HSE06 predicts that the (10-10) surface of Mg3La3Pt2Pd (space group P-62m) (13.2 Å film) has a workfunction of 2.68 eV.